Computed values

Formula  Space group  Theory  Bulk modulus K [GPa]
InAg<sub>7</sub>  #47  PET-OMAD-S (machine-learned potential)  105
CrNb<sub>10</sub>  #12  MACE-MPA-0 (machine-learned potential)  180
GaAl<sub>3</sub>Ni<sub>4</sub>Mn<sub>4</sub>Nb<sub>4</sub>  #215  MACE-MPA-0 (machine-learned potential)  148
Al<sub>5</sub>PdY  #123  PET-OMAD-S (machine-learned potential)  89
Cu<sub>2</sub>Au<sub>3</sub>  #166  SevenNet-l3i5 (machine-learned potential)  133
AlPdSr<sub>2</sub>  #160  HSE06  23
Ir<sub>6</sub>CrTa  #123  LDA  369
BeMgO2  I-42d  PBEsol  158
Ti2CuAl  Pmmm  PET-OMat-S (machine-learned potential)  115
AlFe<sub>4</sub>Hf<sub>3</sub>  #166  PET-OMat-S (machine-learned potential)  169
Mg2Hg2SeTe3  P3m1  MACE-MPA-0 (machine-learned potential)  34
Ga<sub>4</sub>Rh<sub>2</sub>Sc  #166  MACE-MPA-0 (machine-learned potential)  110